At the r2SCAN+rVV10 level, the reaction O-SiMe2(NMe2)* + H2O2 → O-SiMe(NMe2)(OMe)* + H2O (oxidant's insertion; following O-H* + SiMe2(NMe2)2 → O-SiMe2(NMe2)* + HNMe2; the grafted Si is bonded to one O of the surface) on α-cristobalite SiO2(101) with 4.9 single silanols per nm² (1.63 nm² cell) (remark: not checked against measurements; a structure isn't fully relaxed) shows an activation barrier (from the adsorbed state) of 1.88 eV, a transition-state energy (relative to the separated reactants) of 1.18 eV and a reverse barrier (from the adsorbed products) of 5.54 eV.
At the HSE06-D3(BJ)//r2SCAN+rVV10 level, the reaction N-H* + MoO2(acac)2 → N-MoO2(acac)* + Hacac (MoO2(acac)2 = bis(acetylacetonato)dioxomolybdenum) at a full inhibitor layer of acetylacetone (enol) (bound by Hacac + NH2* → C5H7O2* + NH3; 3.4 per nm²) on amorphous Si3N4 with 4.3 NH2 and 4.3 NH per nm² (1.16 nm² cell) (remark: not checked against measurements; crowded by its periodic images; from a constrained structure, not a true saddle; its edge-sharing tetrahedra may be unusually reactive; one patch of a glass that a learned potential made; the slab has a lower form) shows an activation barrier (from the adsorbed state) of 4.99 eV.
According to rev-vdW-DF2//r2SCAN+rVV10, the etch step (*Si)SiH2F + HCl(g) → *SiH + SiH2ClF(g) (HCl breaking the last Si-Si back bond) on H-terminated Si(111) with one H per top-layer Si atom (1.15 nm² supercell) (remark: r2SCAN+rVV10 missed its lab check on barriers) has an activation barrier (from the adsorbed state) of 1.19 eV, a transition-state energy (relative to the separated reactants) of 0.98 eV and a reverse barrier (from the adsorbed products) of 1.89 eV.